Compound, System, Functional, Remark, Result
"bare CoSi2(111), ending in a Si-Co-Si trilayer", "ordered monolayer of the carboxylic acid C9H18O2 (R-COOH → RCOO* + ½ H2, R = octyl), packing density 5.47 molecules/nm², 2 per supercell", rev-vdW-DF2, not checked against measurements; includes a rearrangement of the surface, "reaction energy per molecule (from the uncoated surface and the gas, negative if favourable) -1.03 eV; reaction energy per area (from the uncoated surface and the gas, negative if favourable) -5.6 eV/nm²"
rutile titanium(IV) oxide, Fe replacing Ti, hybrid DFT (HSE06), less sure for a partly filled d or f shell; the host's gap is unsure; this method missed its lab check, transition level above valence band (+3/0) 0.55 eV; transition level below conduction band (+3/0) 2.87 eV; transition level above valence band (0/-1) 0.65 eV; transition level below conduction band (0/-1) 2.77 eV; transition level above valence band (-1/-2) 2.60 eV; transition level below conduction band (-1/-2) 0.82 eV